Computed values

Task: estimate the ωB97M-V//r2SCAN+rVV10 result for H2 adsorbed on SiOCH-like methylated a-SiO2 (2.8 Si-CH3/nm², 1.4 OH/nm²) after MoO2Br2 has reacted with surface O-H to give surface O-MoO2Br and release HBr (slab cell with a surface area of 1.45 nm²) (remark: not checked against measurements; one patch of a glass that a learned potential made; the slab may have a lower form).
Answer: molecular adsorption energy (negative if bound) -0.07 eV

Q: What does optB88-vdW//r2SCAN+rVV10 give for dicarbonyl(cyclopentadienyl)cobalt adsorbed on a full inhibitor layer of butanethiol (bound by BuSH → C4H9S* + ½ H2; 5.7 per nm²) on bare ruthenium(0001) (slab cell with a surface area of 1.57 nm²) (remark: not checked against measurements)?
A: The molecular adsorption energy (negative if bound) is -0.52 eV.

Q: What does r2SCAN+rVV10 give for MoF6 adsorbed on a full inhibitor layer of acetylacetone (enol) (bound by Hacac → C5H7O2* + ½ H2; 2.7 per nm²) on bare tungsten(110) (slab cell with a surface area of 1.48 nm²) (remark: not checked against measurements; it binds more strongly between the inhibitors; the adsorbed precursor is ionized, so this holds only at about one per cell)?
A: The molecular adsorption energy (negative if bound) is -1.43 eV.

Q: What does ωB97M-V//r2SCAN+rVV10 give for Mo(CO)6 adsorbed on a full inhibitor layer of trichloro(propyl)silane (bound by Si(nPr)Cl3 + H* → SiC3H7Cl2* + HCl; 2.6 per nm²), less one molecule per cell, on amorphous Si3N4 surface with 4.3 NH2 nm⁻² and 4.3 NH nm⁻² (slab cell with a surface area of 1.16 nm²) (remark: not checked against measurements; one patch of a glass that a learned potential made; the slab has a lower form)?
A: The molecular adsorption energy (negative if bound) is -0.57 eV.

Task: estimate the optB88-vdW//r2SCAN+rVV10 result for MoCl5 adsorbed on O-terminated TiN(111) with 1 ML O on the sites of the next N layer and H on 1/3 of the O atoms (slab cell with a surface area of 0.93 nm²) (remark: not checked against measurements; includes a rearrangement of the surface).
Answer: molecular adsorption energy (negative if bound) -2.00 eV

Task: estimate the rev-vdW-DF2//r2SCAN+rVV10 result for MoO2Cl2 adsorbed on a full inhibitor layer of acetylacetone (enol) (bound by Hacac + OH* → C5H7O2* + H2O; 3.6 per nm²), less one molecule per cell, on amorphous Al2O3 surface with an OH density of 7.2 nm⁻² (slab cell with a surface area of 1.11 nm²) (remark: not checked against measurements; it binds more strongly between the inhibitors; one patch of a glass that a learned potential made; the slab has a lower form).
Answer: molecular adsorption energy (negative if bound) -0.30 eV

Q: What does r2SCAN+rVV10 give for MoCl5 adsorbed on a full inhibitor layer of N,N-dimethylaniline (bound by PhNMe2 → C8H10N* + ½ H2; 2.0 per nm²), less one molecule per cell, on bare Mo(110) (1.54 nm² cell) (remark: not checked against measurements)?
A: The molecular adsorption energy (negative if bound) is -6.77 eV.